We ran r2SCAN meta-GGA on Ca4P4Si (P-43n) and found that its formation energy per atom is -1.23 eV atom⁻¹.
When the Si(001) surface with 3 added F (configuration 951291) is calculated with our DFT code (PBEsol), the energy difference ΔE with respect to the starting configuration is -1.39 eV.
When double perovskite calcium orthotellurate (gap: HSE06, wavelength: 589, thickness: 500) is calculated with an independent-particle absorption spectrum (r2SCAN, shifted to HSE06's gap), the constringence is 50.7.
We ran our DFT code (r2SCAN) on ZnSe with Li impurities at 10^17 cm⁻³, grown at 1000 °C under conditions corresponding to 1 on a scale from anion-poor (0) to anion-rich (1) and found that its log10 of the p-type carrier density in 1/cm³ is 18.11, its log10 dopant solubility [cm^-3] is 20.61 and its dopant supersaturation is -1.30 eV.
When GaSe, doped with 10^18.5 cm⁻³ Be, grown at 900 °C with anion share 0.7 is calculated with our DFT code (r2SCAN), the log10 of the p-type carrier density in 1/cm³ is 17.44, the acceptor depth is 0.178 eV, the common logarithm of the compensating charge per cubic centimetre is 15.44 and the dopant supersaturation is 0.0694 eV.
When Sr incorporated in a layer of Ga19In17N36 400 nm thick with a dopant density of 1e17 per cm³ is calculated with HSE06 with charge correction, band edges from PBE+U corrected to HSE06, the trap energy measured from the top of the valence band is 0.7970 eV.
When cubic GaN doped with magnesium to a concentration of 10^16.7 cm⁻³ and annealed at 800 °C after growth at 1400 °C, anion share 0.9 and a hydrogen pressure of 10^−2 bar is calculated with VASP (PBEsol with hybrid band edges) (remark: hydrogen from H2 or its compound with the anion, whichever gives it the lower chemical potential), the acceptor depth is 0.127 eV.
When the CsGe2Pt2 (0 0 1) surface (I4/mmm) (another cut) is calculated with DFT (PBE), the surface energy per unit area is 0.38 J/m2.